a single Rh adatom on Si(111), with one H on each top Si atom, including any reaction with the surface
functional: PBEsol
remark: the same calculation in r2SCAN+rVV10 missed its lab check; it reacts with the surface, and a lower structure may well be missing
binding energy relative to the free atom (positive = bound): 5.76 eV